Computed values

Cd5S3Se2 [Immm] was studied in r2SCAN, where its unit-cell parameter a equals 3.917 angstrom, its b-axis length equals 5.555 angstrom and its c-axis length equals 19.62 angstrom. Within PET-OMat-S (machine-learned potential), a (110) slab of SrRh<sub>2</sub>SiGe [No. 129] (t<sub>film</sub> = 8.5 Å) is found to have a surface energy per unit area of 0.97 J m⁻². Within HISS, a two-dimensional structure of AgInP<sub>2</sub>Se<sub>6</sub> [No. 163] (N = 2 layers) is found to have an ionization potential (IP) of 6.38 eV. Within PBEsol, Ag at the Au position in KAuC<sub>2</sub> [No. 123] (1 out of 8) is found to have a ΔE<sub>sub</sub> of 0.70 eV. Within AM05, NbIr [No. 123] is found to have a density of electronic states g(E) within roughly 0.4 eV on either side of the Fermi level of 0.828 states/eV per atom. A (110) slab of Sr<sub>2</sub>MgSn [No. 225] (t<sub>film</sub> = 11.3 Å) was studied in PBEsol, where its surface energy per unit area equals 0.56 J m⁻². Within PBEsol, a neutral In self-interstitial in ScIn<sub>6</sub>GaN<sub>8</sub> [No. 6] (cell size N<sub>atoms</sub> = 32) is found to have a displacement d<sub>max</sub> of the most displaced host atom of 1.412 angstrom. Ag at the Ti position in MAX-phase Ti<sub>2</sub>GaC (1 out of 16) was studied in PBEsol, where its density of electronic states g(E) within roughly 0.4 eV on either side of the Fermi level equals 0.488 states/eV per atom. Within vdW-DF3-opt2, the (010) surface of Sc5S6 [C2/m] (5.4 Å film) is found to have a work function Φ of 3.78 eV. Ge at the Si position (site 5 of 5) in Ti<sub>3</sub>Si<sub>5</sub>C<sub>8</sub> [No. 8] (1 out of 10) was studied in HSE06, where its calculated max. energy gap near E<sub>F</sub> equals 2.091 eV and its calculated gap between the highest occupied and lowest unoccupied levels equals 2.091 eV. InSbO<sub>4</sub> [No. 65] was studied in PBEsol, where its hole conductivity effective mass (directional harmonic mean) equals 1.450 m_0. triclinic NaYP2S6 [No. 2] was studied in HSE06, where its calculated max. energy gap near E<sub>F</sub> equals 3.595 eV and its calculated gap between the highest occupied and lowest unoccupied levels equals 3.595 eV.